BiGaO3(100) (Pcca) covered by Cu(100) (Fm-3m) was studied in r2SCAN+rVV10 (remark: this method failed a lab check: work of separation), where its work of separation per unit area equals 1.19 J/m².
a W0.25Mo0.75Se2/WSeS heterobilayer was studied in r2SCAN+rVV10, where its adhesion energy equals 17.5 meV/Å², its interfacial distance equals 3.47 Å and its interface dipole Δ equals -0.0246 eV.
Within r2SCAN+rVV10, GeO2(100) (P42/mnm) covered by GeS(100) (Pnma) is found to have a work of separation per unit area of 0.321 J/m², a minimum interfacial distance of 2.94 Å and an interface dipole Δ of -0.743 eV.
the NiSb(10-11) (P63/mmc)/Cu2CdSiTe4(001) (I-42m) interface was studied in r2SCAN+rVV10 with HSE06 band edges (remark: this method failed a lab check: a barrier's change between two metals on one substrate), where its n-type barrier height equals 0.524 eV and its p-type barrier height equals 0.616 eV.